Computed values

the gas-phase reaction Hf(NEtMe)(OMe)3 → HfH(OMe)3 + MeN=CHMe by ωB97M-V//PBE0-D3(BJ) (remark: not checked against measurements) -> ΔH_rxn at 298 K 164.3 kJ mol⁻¹, Gibbs energy change on reaction at 298 K and 1 bar 117 kJ mol⁻¹, Gibbs energy change on reaction at 500 K and 1 bar 81 kJ mol⁻¹, Gibbs energy change on reaction at 700 K and 1 bar 45 kJ mol⁻¹